DFT results

* trigonal TlMgSbBr6 in P-31m: HSE06 hybrid DFT volume 38.5 Å³/atom
* Mg3TiRh4 in P4/mmm, +2.4% uniaxial strain along [001]: r2SCAN-L volume 14.9 Å³/atom
* cubic KNbS3 in Pm-3m: HSE06 hybrid DFT volume 22.6 Å³/atom
* Ba2UCrO6 in Fm-3m: MACE-MPA-0 (machine-learned potential) volume 14.8 Å³/atom
* monoclinic TaW7 in C2/m: EAM (force field) volume 16.1 Å³/atom
* tetragonal MgZnHg2Te4 in I-42m: DFT-LDA volume 31.5 Å³/atom
* triclinic KRbSe2O8F2 in P1, -3% biaxial strain in the (010) plane: PET-MAD-S 1.6 (machine-learned potential) volume 15.6 Å³/atom
* tetragonal Si2ZrGeO8 in I-42m: MACE-MPA-0 (machine-learned potential) volume 10.3 Å³/atom
* rhombohedral NbSn3S7Se in R3m: r2SCAN meta-GGA volume 23.9 Å³/atom
* hexagonal InGaS3 in P61: PET-OMat-S (machine-learned potential) volume 24.9 Å³/atom
* tetragonal Sr2LuO3F in P4/nmm: HSE06 hybrid DFT volume 16.6 Å³/atom
* monoclinic Zr4FeNiBi2 in Pm: HSE06 hybrid DFT volume 20.7 Å³/atom